First-principles data

r2SCAN gives a Ga-on-In antisite (Ga_{In}) in InGaZnO4 in P2/m (row-type Ga/Zn order, net charge 0, at the In position surrounded by 6 O between 2.17 and 2.23 Å away) a mean Bader charge on 2 Zn atoms at 3.5 Å from the defect centre of 1.33 e and a QTAIM charge of a single O atom 4.0 Å away from the defect centre of -1.30 e.